DFT results

PBE run on cubic Ga₄P₃N in P4̄3m (remark: doubtful: it includes the strain energy of another functional's geometry) finished: mixing energy relative to GaP and GaN in the F4̄3m structure = 141.7 meV atom⁻¹
LDA run on cubic Ga₄PN₃ in P4̄3m finished: mixing energy relative to GaP and GaN in the F4̄3m structure = 217.0 meV atom⁻¹
PBEsol+D3(BJ) run on tetragonal Ga₂PN in P4̄m2 (remark: doubtful: it includes the strain energy of another functional's geometry) finished: mixing energy relative to GaP and GaN in the F4̄3m structure = 232.5 meV atom⁻¹